- amorphous In-Ga oxide (In:Ga = 1:2), Ga atom (neighbours O at 1.80, 1.81, 1.83 and 1.93 Å; nearest metal Ga at 2.82 Å; 2.68 Å from the defect) at an O vacancy (charge +2; the missing O was bonded to 2 Ga; nearest metals Ga at 1.9 Å, Ga at 2.7 Å, Ga at 2.8 Å, In at 2.8 Å and Ga at 3.1 Å): LAK ΔSCF on r2SCAN geometries (remark: not checked against measurements; a learned potential made the glass; without the cell's charged background, about 0.2 eV higher per unit of positive charge) core-level Ga 2p binding-energy shift (relative to its element's mean in the defect-free film) -0.02 eV
- amorphous Ga-Zn oxide (Ga:Zn = 5:1), Ga atom (with a share of the trapped electrons; neighbours O at 1.87, 1.91 and 1.97 Å; nearest metal Ga at 2.40 Å; 1.56 Å from the defect) at an O vacancy holding one H (charge -1; as H on metal; the missing O was bonded to 3 Ga; nearest metals Ga at 1.6 Å, Ga at 1.7 Å, Ga at 2.1 Å, Ga at 3.2 Å and Ga at 3.6 Å): LAK ΔSCF on r2SCAN geometries (remark: not checked against measurements; a learned potential made the glass; metals trap two of the electrons; without the cell's charged background, about 0.2 eV higher per unit of positive charge) core-level Ga 2p binding-energy shift (relative to its element's mean in the defect-free film) -0.28 eV
- coherent epitaxial film of Al₀.₂₅Ga₀.₇₅N on the (0001) surface of GaN, Ga atom (bonded to 3 N at 1.86 to 1.87 Å; 2.4 Å from the defect's centre; 3.4 Å into the GaN from the interface at the Ga face (0001) of GaN) at an N vacancy (charge +3; 4.2 Å into the GaN from the interface at the Ga face (0001) of GaN) in a stack: HSE06 ΔSCF (remark: atoms' shifts narrowly missed their lab check; one small model of the interface; the alloy is an ordered stand-in) core-level Ga 2p binding-energy shift (relative to the mean line inside the GaN without the defect) 1.98 eV
- amorphous indium-gallium oxide (1:1 In:Ga), Ga atom (with a share of the trapped electrons; neighbours O at 1.88, 1.96, 2.00 and 2.22 Å; nearest metal In at 2.86 Å; 1.57 Å from the defect) at an O vacancy with one H 2.1 Å away (charge -1; as H on metal; the missing O was bonded to 2 In and 1 Ga; the metals nearest to the vacant site are Ga at 1.6 Å, In at 2.0 Å, In at 2.2 Å, In at 3.7 Å and Ga at 3.7 Å): LAK ΔSCF on r2SCAN geometries (remark: not checked against measurements; a learned potential made the glass; it may ionize in a larger cell; metals trap two of the electrons, and in HSE06 such forms are almost never as stable as charge +1; without the cell's charged background, about 0.2 eV higher per unit of positive charge) core-level Ga 2p binding-energy shift (relative to its element's mean in the defect-free film) -0.92 eV